Computed values

Within PBEsol+DMFT, CrV2CN2 (space group Fmmm, orthorhombic) (+1% biaxial strain parallel to (001), zero out-of-plane strain) is found to have a maximum long-time d-shell magnetic moment in the paramagnetic phase of 0.945 Bohr magnetons, a largest instantaneous d-shell magnetic moment of 2.085 Bohr magnetons and a quasiparticle mass enhancement of 1.780.
Ni5AlSe2 (space group I4/mmm, tetragonal) ((001) plane strained biaxially by +2.25%) was studied in vdW-DF-cx, where its density of states N(E) averaged over approximately EF ± 0.2 eV equals 0.610 states/eV per atom.
CoCu2Al4 (space group C2/m, monoclinic) was studied in GGA-PBEsol, where its lowest zone-centre optic mode frequency (negative when imaginary) equals 80.12 1/cm.
Within HSE, BiSbSe3 (space group P21/m, monoclinic) (remark: doubtful) is found to have an electron effective mass of 0.15 m_0.
Within WC, HgTe (space group P63/mmc) (at 0.5 GPa) is found to have a density of states N(E) averaged over approximately EF ± 0.2 eV of 0.522 states/eV per atom.
Ga8Te5Se3 (space group Pm, monoclinic) (Pm ordering, 53% unlike pairs) was studied in HSE06+D3, where its crystal density equals 5.200 g/cm3, its average nearest-neighbor distance equals 2.511 angstrom, its lattice constant a equals 6.832 angstrom, its b-axis lattice constant equals 3.962 angstrom, its c-axis lattice parameter equals 16.90 angstrom and its β angle of the conventional unit cell equals 90.74 degrees.
TaNbWMo (space group Cmmm) was studied in PET-MAD-S 1.6 (machine-learned potential), where its V/N equals 16.9 Å³ per atom.
Within GGA-PBEsol, ScTiRuIn (space group P4mm, tetragonal) is found to have an E_f of -0.52 eV per atom.
Ca3IrO6 (space group Fm-3m, cubic) was studied in GGA-PBEsol, where its magnetization M equals 0.13 μ_B/atom.
Within HSE06+BSE, montroydite (HgO) (space group Pnma) (-0.8% uniaxial strain along [010]) is found to have an Eb (lowest direct exciton) of 0.400 eV.
BeSnPAs (space group Cc, monoclinic) was studied in GGA-PBEsol, where its ΘD (elastic) equals 379.9 K and its directional harmonic mean hole mass ⟨1/mh*⟩⁻¹ equals 0.192 m_0.
NbIr2Co (space group P4/mmm) was studied in DFT-LDA, where its E_f equals -0.49 eV per atom.